First-principles data

1. K2PtAt6 (P21/c, monoclinic): r²SCAN+rVV10 calculated bandgap energy 0.7 eV
2. FrCoFeO4 (F-43m, cubic): r²SCAN+U magnetic moment 0.0 μB per atom
3. Li2CoSnO4 (P2/c): r²SCAN+U density 5.35 g/cm³, formation energy ΔE_cp relative to the most competing phases 5 meV per atom
4. FeGaN2 (I-42d): r²SCAN+rVV10 density 5.67 g/cm³, formation energy ΔE_cp relative to the most competing phases 57 meV per atom, cohesion energy 4.78 eV atom⁻¹
5. LiBe(SO4)F (C2221): the Bethe-Salpeter equation (on r²SCAN's bands) Bethe-Salpeter binding energy E_b of the first singlet exciton 1.963 eV, splitting between the lowest singlet and the lowest bright exciton 1047 meV, total oscillator strength of the first bright excitonic transition 0.12 per nm³, polarization-maximized oscillator strength of the lowest bright excitonic transition 0.4 per nm³, exciton singlet–triplet splitting 462.9 meV
6. NaMg2PBr2 (P-3m1): HSE calculated direct band gap 3.38 eV
7. TlAg3Te2 (Ama2, orthorhombic): GGA-PBE E_form -0.1 eV atom⁻¹
8. HfPtSn (F-43m, cubic): r²SCAN density 12.84 g/cm³, formation energy ΔE_cp relative to the most competing phases -227 meV per atom
9. Cs4Fe3F13 (P2/m, monoclinic): r²SCAN+U density 4.42 g/cm³, formation energy ΔE_cp relative to the most competing phases 10 meV per atom
10. ReGaSi (I4mm, tetragonal): HSE calculated direct band gap 1.13 eV
11. uranium pentoxide (Cmcm, orthorhombic): r²SCAN+U E_form -3.4 eV atom⁻¹
12. CsV3GeSb4 (P6/mmm, hexagonal): r²SCAN density 5.78 g/cm³, formation energy ΔE_cp relative to the most competing phases 29 meV per atom, cohesion energy 3.53 eV atom⁻¹, N(E_F) 0.35 per eV per atom